{"compound": "Sn2AlTaO6", "space_group": "R-3", "system": "on the lattice of Pb2AlTaO6", "method": "DFT-PBEsol", "calculated energy band gap [eV]": 1.90}
{"compound": "TaNbN2", "space_group": "Fmmm", "method": "DFT-PBEsol", "compression modulus [GPa]": 282}